First-principles data

Al1 As3 Ga1 In1 [C222_1] was studied in PBE, where its computed E_g equals 0.62 eV.

The (11-20) surface plane of Ag1 Co1 [R-3m] (5.4 Å film) was studied in PBE, where its avg. NN distance r_NN equals 2.465 Å, its film thickness (nucleus to nucleus) equals 4.331 Å and its min. internuclear distance equals 2.282 Å.

The (0001) surface of SnO2 [P3221] (6.3 Å film) was studied in PBE, where its CBM depth below vacuum equals 6.31 eV. Experimentally, SnO2 (P42/mnm) has an electron affinity of 4.8 eV.

Within PBEsol, a Mn atom occupying a Cr lattice site in Cr1 N2 Ti1 [P4/mmm] (1 in 8) is found to have a density of states within about 0.4 eV of the Fermi energy of 0.469 states/eV per atom, a near-E_F spin polarization of 10.82 %, a total spin magnetic moment of the cell of 19.49 Bohr magnetons and a largest on-site spin moment of 2.766 Bohr magnetons.

Hf1 Se6 Ti1 Zr1 [Cm] was studied in LDA (remark: doubtful: it includes the strain energy of another functional's geometry), where its E_f equals -1.31 eV/atom.

Within MACE-MPA-0 (machine-learned potential), the (100) surface plane of Pt1 Ru3 [Imm2] (4.1 Å film) is found to have a surface energy γ of 2.73 J m-2.

alpha-quartz SiO2 [P3_121] was studied in PBEsol (remark: doubtful: it includes the strain energy of another functional's geometry), where its E_f equals -2.77 eV/atom. Measurements on it find a formation enthalpy of -910.94 kJ/mol (alpha, 298 K).

A C atom occupying a B lattice site (site 2 of 2) in B4 Nb1 Sc1 [Pmmm] (1 in 16) was studied in PET-OMat-S (machine-learned potential), where its ΔE_sub equals 1.31 eV.

A two-dimensional (2D) nanosheet of 1T-TiSe2 (2 layers) was studied in LDA, where its vacuum work function equals 5.64 eV.

ordered Mg0.25Cd0.25Zn0.5S [R3m] was studied in PET-OMAD-S (machine-learned potential), where its atomic volume equals 21.4 A^3/atom.

The (001) surface plane of ordered Sn0.5Ge0.5O2 [P-42_1m] (12.2 Å film) was studied in PBEsol, where its avg. NN distance r_NN equals 1.933 Å, its film thickness (nucleus to nucleus) equals 10.83 Å and its min. internuclear distance equals 1.871 Å.

The (100) surface plane of Ca4 O1 P2 [I4/mmm] (8.9 Å film) was studied in PBE+D4, where its VBM depth below vacuum equals 2.89 eV.

Within PET-OMAD-S+D3(BJ) (machine-learned potential), BiSb7Te3Se3 [Cm] is found to have an E_f of -0.13 eV/atom.

Within rev-vdW-DF2, GeBi2SeTe3 [R3m] is found to have an E_f of -0.23 eV/atom.

Al4 Cu1 Ru1 [I422] was studied in SCAN, where its density of states within about 0.4 eV of the Fermi energy equals 0.447 states/eV per atom.

Within SevenNet-0 (machine-learned potential), Ir1 Pt1 Si2 [P2_1/m] is found to have an E_f of -0.71 eV/atom.

Within PBEsol+D3(BJ), the (11-20) surface plane of Al1 Ga1 In1 P3 [P3m1] (5.9 Å film) is found to have a VBM depth below vacuum of 5.46 eV.

Within PBE, the (010) surface plane of C6 Nb1 Ta5 [C2/m] (9.5 Å film) is found to have an avg. NN distance r_NN of 2.172 Å, a film thickness (nucleus to nucleus) of 7.948 Å and a min. internuclear distance of 2.102 Å.

Within LDA, As2 Cu5 P2 Pd1 [Fmm2] (remark: doubtful: it includes the strain energy of another functional's geometry) is found to have an E_f of 0.05 eV/atom.

I3 S2 Sb1 Sn2 [Cmc2_1] was studied in LDA, where its CBM effective mass equals 0.24 mₑ.

The (100) surface of PdZnAl4 [I422] (12.4 Å film) was studied in LDA (remark: doubtful), where its density of states within about 0.2 eV of the Fermi energy equals 0.402 states/eV per atom.

A neutral O-site vacancy (next to 4 Zr) in ordered Hf0.2Zr0.8O2 [I4/m] (45-atom cell) was studied in PBE (remark: doubtful), where its total spin magnetic moment of the cell equals 1.997 Bohr magnetons.

Cd2 Hg3 S3 Te3 Zn1 [Cm] was studied in HSE06, where its computed highest occupied to lowest unoccupied eigenvalue gap equals 0.186 eV.

A neutral Si-site vacancy in C1 N4 Si2 [Aea2] (28-atom cell) was studied in PBE, where its average outward displacement of the defect's nearest neighbors equals 0.217 Å and its displacement d_max of the most displaced host atom equals 1.127 Å.

ordered Cs0.25Rb0.75Cl [Im-3m] was studied in vdW-DF-cx, where its polycrystalline shear modulus in the Voigt-Reuss-Hill approximation equals 14.41 GPa, its Young's modulus E in the Hill approximation equals 36.11 GPa, its Γ-point frequency of the computational cell's topmost phonon branch equals 154.8 1/cm, its mixing enthalpy with respect to Pm-3m RbCl and Pm-3m CsCl equals 8.239 meV per atom, its Voigt-Reuss-Hill Poisson ratio ν_VRH equals 0.253 and its speed of sound (longitudinal, polycrystalline) equals 3.443 km s⁻¹.

Within PBE, a Cu atom occupying a Zr lattice site in ordered Hf0.5Zr0.5O2 [P-4m2] (1 in 4) is found to have a ΔE_sub of 11.68 eV.

C substituting for N (site 4 of 4) in Si2GeN4 [P21/m] (1 in 16) was studied in PET-OMat-S (machine-learned potential), where its ΔE_sub equals 3.42 eV.

The (11-20) surface plane of ordered Si0.5Ge0.25Sn0.25 [R3m] (6.1 Å film, hydrogen-capped) was studied in PBEsol, where its film thickness t between the outermost non-hydrogen atom centers equals 4.210 Å and its minimum interatomic distance excluding H atoms equals 2.342 Å.

Co1 Ni1 Si4 [P4/nmm] was studied in MACE-MPA-0 (machine-learned potential), where its atomic volume equals 13.2 A^3/atom.

The (001) surface plane of triclinic RuP4 (11.7 Å film) was studied in rev-vdW-DF2, where its VBM depth below vacuum equals 5.17 eV.

cubic Co3O4 was studied in PBEsol, where its computed highest occupied to lowest unoccupied eigenvalue gap equals 0.188 eV.

The (100) surface plane of Al1 Ge1 Na1 [P4/nmm] (12.4 Å film) was studied in r²SCAN, where its VBM depth below vacuum equals 3.36 eV.